- an O vacancy with added H near the interface of amorphous La2O3 on amorphous SiO2, 3.1 Å into the amorphous La2O3 from interface 1: TASK (remark: one site in one model; the same calculation in HSE06 missed its lab check) +1/0 CTL referenced to the VBM of amorphous La2O3 3.83 eV